A Si atom (bonded to 4 Si at 2.37 to 2.43 Å; 2.9 Å from the defect's centre; 2.1 Å into the Si from the interface) at interstitial H (charge -1; 1.0 Å into the Si from the interface) in a stack of Si4O5N2 on Si(001) was studied in PBEsol ΔSCF on HSE06 geometries (remark: atoms' shifts narrowly missed their lab check; one small model of the interface; a bond of the stack has broken; the frozen core made Si's shifts 12% too large in test molecules), where its Si 2p BE shift vs. the same atom without the defect equals -0.41 eV, its ΔE_B^initial(Si 2p) vs. the same atom without the defect equals -0.39 eV and its final-state component of the Si 2p CLS vs. the same atom in the defect-free cell equals -0.02 eV.
A Si atom (bonded to 1 F at 1.61 Å, 2 O at 1.63 Å and 1 Si at 2.32 Å; bonded to the added F; 1.3 Å into the amorphous SiO2 from the interface) at a Si dangling bond (backed by two O and one Si) with added F (charge 0; 1.6 Å into the amorphous SiO2 from the interface) in a stack of SiO2/Si(111) was studied in PBEsol ΔSCF on HSE06 geometries (remark: atoms' shifts narrowly missed their lab check; one small model of the interface; the frozen core made Si's shifts 12% too large in test molecules; includes this model's interface dipole), where its ΔE_B(Si 2p) referenced to the mean E_B inside the Si without the defect equals 2.81 eV, its initial-state component of the Si 2p binding-energy shift, referenced to the average peak position inside the pristine silicon equals 1.46 eV and its screening contribution to the Si 2p binding-energy shift with respect to the average inside the silicon without the defect equals 1.35 eV.
Within PBEsol ΔSCF on r2SCAN geometries, Cu on Hf's site in HfSiO4 in I41/amd (charge -3, atom: Si with 4 O at 1.59 to 1.65 Å, 3.0 Å from the defect) (remark: such values missed their lab check; the frozen core may make Si's shifts 10 to 20% too large) is found to have an E_B(Si 2p) − E_B(Si 2p, perfect crystal) of -1.30 eV.
A Si atom (bonded to 4 C at 1.86 to 1.89 Å; 2.6 Å from the defect's centre; 4.7 Å into the 4H-SiC from the interface) at interstitial H (charge +1; 2.9 Å into the 4H-SiC from the interface) in a stack of heterostructure of SiO2 on 4H-SiC with (1-100) substrate orientation was studied in r2SCAN ΔSCF on HSE06 geometries (remark: atoms' shifts narrowly missed their lab check; one small model of the interface; the frozen core made Si's shifts 12% too large in test molecules), where its ΔE_B(Si 2p) relative to the mean E_B inside the 4H-SiC without the defect equals 0.42 eV.